First-principles data

Q: What does r²SCAN + T-matrix and Boltzmann transport give for a substitutional P impurity at the O site in corundum (Al2O3) (defects of charge -1 at 1×10²⁰ cm⁻³, no scattering by free electrons or holes, mean over crystal directions) (remark: this method missed its lab check on dopants that give free carriers; the defect's scattering is probably a little low)?
A: The reduction in lattice thermal conductivity at 300 K is 26 % and the thermal resistivity increment ΔW (300 K) is 9.1 m K/kW.

Task: estimate the ωB97M-V//r²SCAN+rVV10 result for (diethylamino)trimethylsilane adsorbed on OH-terminated amorphous HfO2 (6.7 OH nm⁻²) (1.19 nm² supercell) (remark: not checked against measurements; one patch of a glass that a learned potential made).
Answer: adsorption energy of the intact molecule, negative when bound -1.15 eV